First-principles data

crystal, space group, theory, result
Y5Si2O12, C2/m, r²SCAN, density 4.981 g cm⁻³; mean NN distance 2.012 Å; lattice constant a 12.06 Å; lattice constant b 5.585 Å; unit-cell edge length c 7.172 Å; β (conventional cell) 107.1 °
Mg4TaNbO9, P3c1, r²SCAN, lattice constant a 5.151 Å; unit-cell edge length c 14.01 Å; density 5.314 g cm⁻³; mean NN distance 1.962 Å